Calculated properties

Formula  Space group  Case  Method  Remark  Surface energy σ [J/m^2]
CsNaTe(100) surface  P4/nmm  13.1 Å film  DFT (LDA)  doubtful: it includes the strain energy of another functional's geometry  0.32
Ti₄Fe(100) surface  I4/m  7.1 Å film  HISS  doubtful: it includes the strain energy of another functional's geometry  2.86
Bi₃Sb₂Te₂(100) surface  C2/m  14.4 Å film  DFT-r2SCAN  -  0.16
In₂TeSe(112̄0) surface  R3̄m  4.2 Å film  DFT (LDA)  doubtful: it includes the strain energy of another functional's geometry  0.44
IrRhCoNi(112̄0) surface  R3m  7.9 Å film  DFT-r2SCAN  doubtful  2.49
Ta5Mo2  I4/mmm  (101) surface, 9.6 Å film  DFT-HSE06  doubtful: it includes the strain energy of another functional's geometry  3.00
TaMoSi(100) surface  Pnma  6.8 Å film  PET-MAD-S 1.6 (machine-learned potential)  -  3.30
ScHfZnIn  P4mm  (110) surface, 8.9 Å film  optB88-vdW  doubtful: it includes the strain energy of another functional's geometry  1.47
Y₂ScGe₂(100) surface  P4/mbm  7.3 Å film  SevenNet-0 (machine-learned potential)  -  1.16
SrMg₂PtGa(100) surface  I4mm  6.6 Å film  HISS+SOC  doubtful: it includes the strain energy of another functional's geometry  0.89
BaAg₅Zn₂(010) surface  Immm  11.4 Å film  DFT-r2SCAN  -  0.79
SrIr₂In₂(100) surface  I4/mmm  9.0 Å film  DFT (LDA)  doubtful: it includes the strain energy of another functional's geometry  1.33
ZrRhPdAl(100) surface  I4̄m2  4.1 Å film  DFT-PBEsol  -  1.78
Ba₃Sr(100) surface  C2/m  9.2 Å film  DFT-PBEsol  -  0.36
TiCo2Al2  R3m  (11-20) surface, 8.2 Å film  BLYP  doubtful: it includes the strain energy of another functional's geometry  0.88
FeCo₂B(010) surface  Pnma  9.8 Å film  DFT-HSE06  doubtful: it includes the strain energy of another functional's geometry  2.29